Computed values

Pca21-phase Hf0.5Zr0.5O2 doped with 3.12% Al and 3.12% Ga (cation-site basis) and containing 1.56% compensating O vacancies (O-site basis), stress-free, one quasi-random Hf15Zr15AlGaO63 cell, lowest unconstrained path found for polarization reversal in 32 formula units; r2SCAN+rVV10; volume per cation site (TS): 33.42 Å³; theoretical energy band gap (at the transition state): 4.03 eV
tetragonal SnO2 (P42/mnm) with 4.17% of the Sn atoms replaced by Ce (1.1×10²¹ cm⁻³), periodic array of neutral dopants, at the undoped r2SCAN lattice, no spin-orbit coupling; r²SCAN (remark: not checked against measurements); mean energy of the Ce f level in the conduction band (above the valence band edge): 2.78 eV; bottom of the Ce f level in the conduction band (above the valence band edge): 2.37 eV; top of the Ce f level in the conduction band (above the valence band edge): 3.4 eV; filling of the Ce f level in the conduction band: 0.0 %; share on Ce of the Ce f level in the conduction band: 92 %
GaN (wurtzite), Ca content 25% and Ti content 25% of cation sites, stress-free, one quasi-random Ga24Ca12Ti12N48 cell, single domain; HSE (remark: not checked against measurements); stiffness matrix element C11: 234 GPa; stiffness matrix element C12: 123 GPa; stiffness matrix element C13: 109 GPa; stiffness matrix element C33: 199 GPa; stiffness matrix element C44: 67 GPa
amorphous SiO2 surface with an OH density of 4.1 nm⁻², reaction O-H* + Mo(C6H6)2 → O-Mo(C6H6)(C6H6·H)* at a full inhibitor layer of (dimethylamino)trimethylsilane (bound by SiMe3(NMe2) + H* → SiC3H9* + C2H7N; 2.8 per nm²), 1.45 nm² cell; r2SCAN+rVV10 (remark: not checked against measurements; a spectator ligand has slipped on or left its metal; a structure isn't fully relaxed; one patch of a glass that a learned potential made; the slab has a lower form); transition-state energy referenced to the reactants at infinite separation: 2.79 eV; shift of the transition-state energy by the inhibitor, inhibited less uninhibited surface, each at its best site: 2.79 eV; reaction energy before product desorption, relative to the separated reactants: 1.62 eV
amorphous InGaZnO_x (In/Ga/Zn molar ratio 2/1/1), O atom (bonded to 1 In and 2 Ga; 2.91 Å from the defect) at interstitial H (charge -1; as a hydroxyl; nearest metals In at 2.8 Å, In at 2.8 Å, In at 2.9 Å, In at 3.0 Å and In at 3.1 Å); r²SCAN (remark: not checked against measurements; a learned potential made the glass; it may ionize in a larger cell; metals trap two of the electrons, and in HSE06 such forms are almost never as stable as charge +1; includes a lasting rearrangement of the glass; without the cell's charged background, about 0.2 eV higher per unit of positive charge; with the core hole its sign may differ); initial-state contribution to the O 1s binding energy shift from the average over O atoms in the defect-free film: -0.16 eV; initial-state O 1s core-level binding energy shift relative to the same atom in the defect-free structure: 0.06 eV
amorphous InGaZnO_x (In/Ga/Zn molar ratio 4/1/1), In atom (neighbours O at 2.05, 2.09, 2.19, 2.19, 2.20 and 2.26 Å; nearest metal Zn at 3.03 Å), defect-free, quenched sample 3; r2SCAN ΔSCF (remark: not checked against measurements; a learned potential made the glass); ΔEB(In 3d) with respect to the pristine-film In average: -0.49 eV
Ga/Ta co-substituted Pca2₁ Hf0.5Zr0.5O2 (Ga on 6.25% of cation sites, Ta on 6.25% of cation sites), stress-free, one quasi-random Hf14Zr14Ga2Ta2O64 cell, uniform polarization reversal through the tetragonal structure; HSE06 on r2SCAN+rVV10 geometries; theoretical energy band gap (at the transition state): 5.38 eV
*CH3CH2OH → *CH3CH2O + *H over Rh(111); RPBE//rev-vdW-DF2; intrinsic activation energy of the surface step, from the adsorbed reactant: 0.95 eV; apparent activation barrier, referenced to the gas-phase reactant: 1.00 eV
Gd/Ta co-substituted Pca2₁ Hf0.5Zr0.5O2 (Gd on 3.12% of cation sites, Ta on 3.12% of cation sites), stress-free, one quasi-random Hf15Zr15GdTaO64 cell; GGA-PBEsol (remark: not checked against measurements); a lattice parameter: 5.249 Å; cell parameter b: 5.042 Å; cell parameter c: 5.064 Å
amorphous HfO2 surface with an OH density of 6.7 nm⁻², reaction MoO2Cl2 → MoO2Cl* + Cl* at a full inhibitor layer of (dimethylamino)trimethylsilane (bound by SiMe3(NMe2) + H* → SiC3H9* + C2H7N; 2.5 per nm²), 1.19 nm² cell; r2SCAN+rVV10 (remark: one patch of a glass that a learned potential made); q_Bader of the reacting Hf atom at the transition state: 2.68 e; q_Bader of the reacting O atom at the transition state: -1.35 e; q_Bader of the reacting Mo atom at the transition state: 2.48 e; q_Bader of the reacting Cl atom at the transition state: -0.51 e
homogeneous gas reaction in which RhCl(CO) oxidatively adds HCl to afford RhHCl2(CO); transition-state theory with Eckart tunneling on ωB97M-V//ωB97X-D3(BJ) (remark: this method missed its lab check on rates; needs a change of spin, so may be far slower; may be far slower at low pressure; a path in another spin may be far faster); log10 of the per-collision reaction probability at 100 °C for the triplet pathway in the high-pressure limit: -9.9; log10 of the per-collision reaction probability at 200 °C for the triplet pathway in the high-pressure limit: -8.3; log10 of the per-collision reaction probability at 300 °C for the triplet pathway in the high-pressure limit: -7.2; log10 of the per-collision reaction probability at 400 °C for the triplet pathway in the high-pressure limit: -6.4
an O vacancy holding one H in amorphous Ga-Zn oxide (Ga:Zn = 1:1), charge +1, with H bonded to Zn at 1.54 Å, Zn at 1.79 Å, and 2.26 Å from the nearest O; r²SCAN (remark: a learned potential made the glass; this method's wavenumbers just missed their lab check); top harmonic frequency among the H vibrations: 1991 cm⁻¹; Bader charge on H: -0.41 e
bare W(110), surface W atom (bonded to 10 W, and to 2 C and Mo of the adsorbate; 0.1 Å above the adsorbate-free surface's top heavy atom) beside reacted Mo(CO)6 (split into C5MoO5 (on W) and CO (on W)), coverage 0.88 per nm²; r2SCAN+rVV10 (remark: other products may be lower); shortest W–W bond: 2.74 Å; longest W-W bond distance: 3.21 Å; d(W–C_ads): 2.22 Å; d(W–Mo_ads): 2.89 Å
amorphous InGaZnO_x (In/Ga/Zn molar ratio 1/1/2), Zn atom (bonded to 3 O; to 4 O without the defect; 2.99 Å from the defect) at interstitial H (charge -1; as a hydroxyl; nearest metals Zn at 2.4 Å, Ga at 2.6 Å, Ga at 2.7 Å, Zn at 3.0 Å and Ga at 3.0 Å); HSE06 on r2SCAN geometries (remark: such values missed their lab check; a learned potential made the glass; metals trap two of the electrons, and in HSE06 such forms are almost never as stable as charge +1); ⁶⁷Zn quadrupole coupling constant (C_Q): -13.1 MHz
O vacancy with extra SH, near the a-Al2O3/a-InGaZnO4 interface, 0.2 Å into the amorphous InGaZnO4 from interface 1; r²SCAN (remark: one site in one model; a lower structure may be missing; the passivant doesn't stay bonded at the defect; not checked against measurements); passivation reaction energy (negative if exothermic) exchanging atoms with orthorhombic S8 and H2 molecules (Fermi level at mid-gap of amorphous InGaZnO4): -0.89 eV; reaction energy of passivation by H2S with release of 1/2 H2, Fermi level at midgap of amorphous InGaZnO4 (negative = exothermic): -0.61 eV
diamond cubic Si, substitutional Pt dopant paired with interstitial F (Pt_Si–F_i), charge -1, C1 but nearly Cs symmetry, local vibrational mode: the only one found about its light atoms, mainly a stretch of Si-F; r²SCAN (remark: further local modes may be missing); proportion of the vibrational mode's kinetic energy localised on the fluorine of the defect: 0.59; kinetic energy fraction of the mode localized on a Si neighbor at 1.64 Å from the defect F: 0.41; tilt of the defect F atom's oscillation direction away from ⟨111⟩: 15 degrees
removal of one fluorine atom from an isolated W(CF3)F5 molecule to leave W(CF3)F4; PBE0-D3(BJ)//ωB97X-D3(BJ) (remark: not checked against measurements); bond dissociation energy D_0: 4.33 eV
Rh(111) (A1)/NiSi(010) (MnP prototype) heterojunction, listed from the bottom up, matched at 23:5 surface cells, strained by up to 0.4%, each crystal's close-packed rows turned from the last one's by 3°; PBEsol + Landauer transport (remark: the same calculation in r2SCAN missed its lab check on sharp joins of pure metals; an idealized interface; a lower structure may exist); specific resistance (resistance × area): 1.13 fΩ m²; average electron reflection coefficient, incident from the bottom Rh: 79.6 %; average reflection probability of electrons arriving from the overlying NiSi: 22.1 %; area-normalised Landauer conductance, G/A: 0.4491 ×10¹⁵ S/m²
RhCl(CO)2_ads + SiH3_ads → Rh(CO)2_ads + SiH3Cl_ads over MnP-type RhSi(011) with Si termination (cell axes b < a < c); RPBE//rev-vdW-DF2 (remark: further bonds break past the saddle); E_act vs. separately adsorbed reactants: 0.53 eV
decomposition of adsorbed CCCC to adsorbed CCC and adsorbed atomic carbon on Al-terminated Al3Ta(110); RPBE//rev-vdW-DF2; intrinsic activation energy of the surface step, from the adsorbed reactant: 1.45 eV
parallel bilayer of HfS2 on H-MoTe2 in AbA CaB stacking, sites lettered from the bottom, anions in capitals, strained to a common lattice; optB86b-vdW (remark: not checked against measurements; rough, as the gap is nearly or fully closed); electrostatic potential step Δφ across the slab (vacuum above minus below): -293.4 mV; ω_shear (rigid layers): 9.3 cm⁻¹; rigid-layer breathing mode frequency: 26.9 cm⁻¹
initially bare NiSi(010), in the setting Pnma, whose b is the shortest axis, after adsorbing 3.5 F per nm², removal of one surface atom as NiF2(g), 1.13 nm² cell; r2SCAN+rVV10 (remark: not checked against measurements; an upper bound; the starting surface has a lower form); lowest removal energy found among the sites, with any ligands supplied by the surface: 6.83 eV
Al (Fm-3m), in shear on (111) along [-1-12], other stresses relaxed; GGA-PBEsol (remark: the same calculation in r2SCAN missed its lab check; in r2SCAN an instability sets in before the peak); ideal shear strength (first maximum of the true stress): 5.30 GPa
reaction Ni(iPr-dad)* → Ni* + iPr-dad* on Si-terminated NiSi2(111), iPr-dad: 1,4-diisopropyl-1,4-diazabutadiene; rev-vdW-DF2 (remark: this method puts whole depositions too far uphill); reaction energy relative to isolated adsorbed species, without coadsorbate interactions: -0.31 eV